Calculated properties

| formula | symmetry | functional | result |
|---|---|---|---|
| GdFe<sub>2</sub>B<sub>2</sub> | I4/mmm | r2SCAN | worst-axis ρ<sub>0λ</sub> 22.3 ×10⁻¹⁶ Ω m²; current spin polarization -48 % |
| MnFeP<sub>2</sub> | Pmc2<sub>1</sub> | r2SCAN | worst-axis ρ<sub>0λ</sub> 57.0 ×10⁻¹⁶ Ω m² |